r²SCAN+rVV10 gives a full inhibitor layer of chlorotrimethylsilane (bound by SiMe3Cl → SiC3H9* + Cl*) on bare TiN(100) (1.78 nm² cell, 2.2 molecules per nm²) (remark: its electronic state is in doubt) a largest opening diameter after removal of the most weakly bound molecule of 4.4 Å, a van der Waals surface coverage of 0.90, a largest opening diameter of 1.8 Å and an average elevation of the molecules' outermost atoms above the surface of 4.8 Å.